First-principles data

According to PBE0-1/3, Cd2OSe (space group No. 62) has a volume per atom of 20.2 Å³/atom.

According to hybrid DFT (HSE06), La2GeTiO6 (space group R-3) has a theoretical bandgap of 2.36 eV.